Calculated properties

r2SCAN+SOC predicts that Ir<sub>2</sub>TaMg (space group I4/mmm) has a density of states within about 0.2 eV of the Fermi level of 0.231 states/eV per atom and a mean Fermi velocity of 7.609 10⁵ m/s.
PBEsol predicts that In2HfCl2Br4 (space group C2/m) has a mean electronic relative permittivity of 4.944 and a long-wavelength refractive index (mean over directions) of 2.223.
PBEsol predicts that delta-Al<sub>3</sub>Pd<sub>2</sub> (+2% biaxial strain in (11-20), no Poisson relaxation) has a lowest optical phonon at the zone centre (negative if imaginary) of 132.1 cm⁻¹.
r2SCAN predicts that LiGeF<sub>3</sub> (space group R3m) has a mean lattice thermal conductivity at 300 K of 2.466 W/(m K), a lattice thermal conductivity across the c axis at 300 K of 2.722 W/(m K), a lattice thermal conductivity along the c axis at 300 K of 1.952 W/(m K) and a mean lattice thermal conductivity at 300 K with a single isotope of each element of 2.482 W/(m K).